Calculated properties

compound	system	functional	remark	log10 of net reaction events per site per second at 150 °C, disregarding competing reactions	log10 of net reaction events per site per second at 250 °C, disregarding competing reactions	log10 of net reaction events per site per second at 350 °C, disregarding competing reactions
amorphous HfO2 with 6.7 OH/nm²	reaction O-H* + Hf(NMe2)4 → O-Hf(NMe2)3* + HNMe2 (Hf(NMe2)4 = tetrakis(dimethylamido)hafnium) at a full inhibitor layer of (3-aminopropyl)triethoxysilane (bound by APTES + H* → SiC7H18NO2* + C2H6O; 1.7 per nm²), less one molecule per cell,, lateral cell area 1.19 nm², under 10 Pa of gas	transition-state theory on HSE06-D3(BJ)//r2SCAN+rVV10	not checked against measurements; one patch of a glass that a learned potential made; the reference layer relaxed to a lower form; with estimated vibrations	4.1	4.1	3.7
bare W(110)	reaction Si(OH)(OtBu)3 → Si(OtBu)3* + OH* (Si(OH)(OtBu)3 = tris(tert-butoxy)(hydroxy)silane) at a full inhibitor layer of butanethiol (bound by BuSH → C4H9S* + ½ H2; 6.1 per nm²), 1.48 nm² cell, gas at 10 Pa	transition-state theory on r2SCAN+rVV10	not checked against measurements; a surface atom is drawn up, over an unknown barrier; from a constrained structure, not a true saddle; its electronic state is in doubt; the final products' energy is unknown; with estimated vibrations	-117.2	-95.6	-80.9
bare TiN(100)	reaction Ru(tmm)(CO)3 → Ru(tmm)(CO)2* + CO* (Ru(tmm)(CO)3 = tricarbonyl(trimethylenemethane)ruthenium) at a full inhibitor layer of acetone (bound by acetone → C3H5O* + ½ H2; 3.4 per nm²), 1.78 nm² cell, gas at 10 Pa	transition-state theory on rev-vdW-DF2//r2SCAN+rVV10	not checked against measurements; from a constrained structure, not a true saddle; its electronic state is in doubt; other bonds change too; the product can fall back, so it assumes a further step that takes 1 s; with estimated vibrations	-21.0	-19.6	-18.6
amorphous SiO2 with 4.1 OH/nm²	reaction O-[C3H9Si]* + GaMe3 → O-GaMe2* + [C3H9Si]Me (GaMe3 = trimethylgallium) at a full inhibitor layer of (dimethylamino)trimethylsilane (bound by SiMe3(NMe2) + H* → SiC3H9* + C2H7N; 2.8 per nm²), less one molecule per cell,, lateral cell area 1.45 nm², under 10 Pa of gas	transition-state theory on rev-vdW-DF2//r2SCAN+rVV10	not checked against measurements; includes a rearrangement of the surface; one patch of a glass that a learned potential made; the slab has a lower form; with estimated vibrations	-22.9	-18.9	-16.2
bare Cu(111)	reaction Ru(EtCp)2 → C14H17Ru* + H* (by C-H scission; Ru(EtCp)2 = bis(ethylcyclopentadienyl)ruthenium) at a full inhibitor layer of imidazole (bound by imidazole → C3H3N2* + ½ H2; 6.1 per nm²), less one molecule per cell,, 1.48 nm² cell, gas at 10 Pa	transition-state theory on rev-vdW-DF2//r2SCAN+rVV10	not checked against measurements; assumes that the H is carried off; with estimated vibrations	-18.9	-15.4	-13.0
clean (0001) facet of Ru	reaction [C4H11O3Si]* + HfCl4 → Cl* + [C4H11O3Si]HfCl3* at a full inhibitor layer of butyltrihydroxysilane (bound by Si(nBu)(OH)3 → SiC4H11O3* + ½ H2; 5.1 per nm²), less one molecule per cell,, lateral cell area 1.57 nm², under 10 Pa of gas	transition-state theory on r2SCAN+rVV10	not checked against measurements; a higher saddle may lie on the way; from a constrained structure, not a true saddle; the product can fall back, so it assumes a further step that takes 1 s; the reference layer relaxed to a lower form; the top may be a constrained point on the way into the layer; with estimated vibrations	-4.1	-5.7	-6.9